| Crystal | System | Functional | Remark | Effective CN of K atoms | Δr_max(K) from the ideal site [Å] | Average Ti–ligand bond length [Å] | Shortest bond distance involving titanium [Å] | Effective CN of Ti atoms | Δr_max(Ti) from the ideal site [Å] |
|---|---|---|---|---|---|---|---|---|---|
| potassium- and Nb-codoped perovskite BaTiO3 (4 K for Ba, 4 Nb for Ti, 8 f.u.) | one special quasirandom structure, stress-free, monoclinic Cc | r2SCAN+rVV10 | not checked against measurements | 11.9 | 0.11 | 1.938 | 1.789 | 4.8 | 0.22 |